Formula & System & Theory & Remark & Isotropic ¹⁹⁵Pt hyperfine coupling a [MHz] \\
\hline
c-silicon & platinum-tin pair (PtSi–SnSi), charge +1, spin 1/2, about Cs symmetry, nucleus: Pt with 3 Si at 2.34 to 2.35 Å and 1 Sn at 2.59 Å, part of the defect, 2.35 Å from the atom with the most spin & PBEsol on HSE06 geometries & transition-metal guests' couplings missed their lab check; much of the isotropic part may be the PAW potential's error; the orbital term is left out, and may be large & -44.5 \\
4H-silicon carbide & platinum atom occupying a silicon lattice site (PtSi), 4H polytype, charge +1, spin 1/2, on the hexagonal site of Si, about Cs symmetry, nucleus: Pt with 4 C at 2.01 to 2.07 Å, part of the defect and with the most spin & PBEsol on HSE06 geometries & transition-metal guests' couplings missed their lab check; much of the isotropic part may be the PAW potential's error; the orbital term is left out, and may be large & -298 \\